Calculated properties

With rVV10, we obtain for a neutral missing sulfur atom (site 3 of 4) in NbW2MoS8 in Imm2 (24-atom supercell, referenced to the pure elements) a defect formation energy of 3.46 eV. With r²SCAN+D3(BJ), we obtain for TaNb3VN5 in P3m1 a near-Fermi-level density of states (DOS, window half-width ≈ 0.4 eV) of 0.144 states/eV per atom.